First-principles data

With transition-state theory on optB88-vdW//r²SCAN+rVV10, we obtain for tris(tert-butoxy)(hydroxy)silane adsorbed on a full inhibitor layer of (dimethylamino)trimethylsilane (bound by SiMe3(NMe2) + H* → SiC3H9* + C2H7N; 2.8 per nm²) on amorphous SiO<sub>2</sub> surface bearing 4.1 OH groups per nm² (1.45 nm² surface unit cell, gas-phase pressure of 10 Pa) (remark: not checked against measurements; one patch of a glass that a learned potential made; the slab has a lower form; with estimated vibrations) a log10 θ<sub>eq</sub> of the intact molecule at 250 °C, neglecting reactions of -6.5. With transition-state theory on rev-vdW-DF2//r²SCAN+rVV10, we obtain for Mo(CO)6 adsorbed on a full inhibitor layer of CF3COOH (bound by CF3COOH → C2O2F3* + ½ H2; 5.6 per nm²), less one molecule per cell, on bare TiN(100) (1.78 nm² cell, gas at 10 Pa) (remark: not checked against measurements; with estimated vibrations) a log10 θ<sub>eq</sub> of the intact molecule at 250 °C, neglecting reactions of -8.1. Calculations on HfCl4 adsorbed on a full inhibitor layer of imidazole (bound by imidazole → C3H3N2* + ½ H2; 6.1 per nm²), less one molecule per cell, on bare tungsten(110) (1.48 nm² surface unit cell, gas-phase pressure of 10 Pa) with transition-state theory on rev-vdW-DF2//r²SCAN+rVV10 (remark: not checked against measurements; the inhibitors move aside, over an unknown barrier; with estimated vibrations) yield a log10 θ<sub>eq</sub> of the intact molecule at 250 °C, neglecting reactions of -4.1. Calculations on dicarbonyl(cyclopentadienyl)cobalt adsorbed on a full inhibitor layer of butanethiol (bound by BuSH → C4H9S* + ½ H2; 6.1 per nm²) on bare copper(111) (1.48 nm² surface unit cell, gas-phase pressure of 10 Pa) with transition-state theory on r²SCAN+rVV10 (remark: not checked against measurements; with estimated vibrations) yield a log10 θ<sub>eq</sub> of the intact molecule at 250 °C, neglecting reactions of -10.4. Calculations on MoF6 adsorbed on OH-terminated monoclinic HfO<sub>2</sub>(-111) (2.3 terminal and 2.3 bridging OH nm⁻²) (1.31 nm² surface unit cell, gas-phase pressure of 10 Pa) with transition-state theory on rev-vdW-DF2//r²SCAN+rVV10 (remark: not checked against measurements; includes a rearrangement of the surface; the adsorbed molecule has a nearly broken bond; the reference surface relaxed to a lower form) yield a log10 θ<sub>eq</sub> of the intact molecule at 250 °C, neglecting reactions of 0.0. Calculations on bis(ethylcyclopentadienyl)manganese adsorbed on bare Ru(0001) (1.01 nm² cell, gas at 10 Pa) with transition-state theory on rev-vdW-DF2//r²SCAN+rVV10 (remark: this method missed its lab check on desorption; crowded by its periodic images; the adsorbed molecule has a nearly broken bond; the gas's spin state is unsure) yield a log10 θ<sub>eq</sub> of the intact molecule at 250 °C, neglecting reactions of 0.0.